Computed values

According to transition-state theory on HSE06-D3(BJ)//r²SCAN+rVV10, octylphosphonic acid adsorbed on methylated amorphous SiO2 (a model of SiOCH), with 2.8 Si-CH3 and 1.4 OH per nm² (2.90 nm² cell, gas at 10 Pa) (remark: not checked against measurements; one patch of a glass that a learned potential made; the slab may have a lower form) has a log10 of the equilibrium fractional coverage by the intact molecule at 250 °C, ignoring reactions of -1.9. At the transition-state theory on r²SCAN+rVV10 level, (cyclopentadienyl)trimethoxohafnium adsorbed on a full inhibitor layer of butanethiol (bound by BuSH → C4H9S* + ½ H2; 5.7 per nm²) on clean Ru(0001) surface (1.57 nm² cell, gas at 10 Pa) (remark: not checked against measurements; with estimated vibrations) shows a log10 of the equilibrium fractional coverage by the intact molecule at 250 °C, ignoring reactions of -10.0. According to transition-state theory on r²SCAN+rVV10, tetrakis(dimethylamido)hafnium adsorbed on a full inhibitor layer of pyridine (bound by pyridine → C5H4N* + ½ H2; 4.7 per nm²), less one molecule per cell, on bare W(110) (1.48 nm² cell, gas at 10 Pa) (remark: not checked against measurements; with estimated vibrations) has a log10 of the equilibrium fractional coverage by the intact molecule at 250 °C, ignoring reactions of -5.0. At the transition-state theory on r²SCAN+rVV10 level, HfCl4 adsorbed on a full inhibitor layer of methanesulfonic acid (bound by MeSO3H + NH2* → CH3SO3* + NH3; 3.4 per nm²), less one molecule per cell, on amorphous Si$_{3}$N$_{4}$ with 4.3×10¹⁴ cm⁻² NH$_{2}$ and 4.3×10¹⁴ cm⁻² NH (1.16 nm² cell, gas at 10 Pa) (remark: not checked against measurements; a better pose may have been missed; one patch of a glass that a learned potential made; the slab has a lower form; with estimated vibrations) shows a log10 of the equilibrium fractional coverage by the intact molecule at 250 °C, ignoring reactions of -2.1.